When Sc4SbTe4 [C2/m] is calculated with r²SCAN, the net magnetic moment μ is 0.00 Bohr magnetons per atom. We ran r²SCAN on hexagonal Sn3Ti10Sb3 [P-62m] and found that its net magnetic moment μ is 0.15 Bohr magnetons per atom. When triclinic MnP4O11 [P-1] is calculated with r2SCAN+U (remark: the magnetic order is undecided), the net magnetic moment μ is 0.00 Bohr magnetons per atom. We ran r²SCAN on orthorhombic NiBaH4 [Cmcm] and found that its net magnetic moment μ is 0.00 Bohr magnetons per atom.